Within DFT-PBEsol, Bi at the Zn position in B1 F5 Zn1 (No. 15) (1 in 4) is found to have a total magnetization of the cell of 1 μ_B.